{"formula": "reaction MoH2Cp2* → MoH2(Cp)* + (Cp)* on Mo(110) precovered with 1.1 (Cp) per nm²", "case": "A = 1.75 nm²", "xc": "RPBE//rev-vdW-DF2", "remark": "it may split as it lands; the barrier may be far too high, as the path may not begin at the reactant's lowest pose", "Ea from the adsorbed reactant [eV]": 0.29}
{"formula": "surface step from the adsorbed cyclopentadienyl ring to the CHCHCHCHCH adsorbate on ruthenium (10-11)", "xc": "rev-vdW-DF2", "remark": "this method missed its lab check", "Ea from the adsorbed reactant [eV]": 0.56}